DFT results

| compound | symmetry | theory | remark | B/G ratio | longitudinal elastic wave velocity (v_l) [km s⁻¹] | sound velocity v_T (shear mode) [km s⁻¹] | Debye sound velocity v_D [km s⁻¹] | θ_D [K] | minimum lattice thermal conductivity κ_min [W m-1 K-1] |
|---|---|---|---|---|---|---|---|---|---|
| CaLaAuSe3 | Cmcm | r2SCAN+rVV10 | - | 2.70 | 3.42 | 1.70 | 1.91 | 193 | 0.44 |
| FeNb2W | P4/mmm, no. 123 | DFT (r2SCAN) | metallic, and in good metals electrons carry most of the heat | 3.14 | 5.03 | 2.38 | 2.68 | 317 | 0.86 |